PBEsol predicts that LiYSn<sub>2</sub> in I4/mmm, tetragonal has a Debye characteristic temperature from elastic data of 232.5 K.
PBEsol predicts that Sc<sub>2</sub>CrN<sub>3</sub> in C2/m, monoclinic has a Debye characteristic temperature from elastic data of 883.1 K.
PBEsol gives NbPd2Pt in P4/mmm a Debye characteristic temperature from elastic data of 322.8 K.
SevenNet-0 (machine-learned potential) gives Ba<sub>2</sub>Ag<sub>6</sub>SnPb in Amm2, orthorhombic a Debye characteristic temperature from elastic data of 135.8 K.
PBEsol predicts that K<sub>2</sub>ZnSiS<sub>4</sub> in I-4, tetragonal has a Debye characteristic temperature from elastic data of 266.9 K.
HSE06 gives ordered Hf<sub>0.75</sub>Zr<sub>0.25</sub> in P-6m2, hexagonal a Debye characteristic temperature from elastic data of 280.0 K.
HSE12s gives W<sub>2</sub>IrRu in I4/mmm, tetragonal a Debye characteristic temperature from elastic data of 425.4 K.
PBEsol gives K<sub>2</sub>Li<sub>2</sub>ThS<sub>4</sub> in C2/m, monoclinic a Debye characteristic temperature from elastic data of 250.2 K.
PBEsol predicts that NbTa2MoB4 in Amm2 has a Debye characteristic temperature from elastic data of 651.0 K.
r2SCAN gives ZrTiGe2O8 in Immm a Debye characteristic temperature from elastic data of 713.6 K.
PBEsol gives RbZnP in P6<sub>3</sub>/mmc, hexagonal a Debye characteristic temperature from elastic data of 295.7 K.
SevenNet-l3i5 (machine-learned potential) gives ScTi in P-6m2 (1 + 1 superlattice) a Debye characteristic temperature from elastic data of 332.0 K.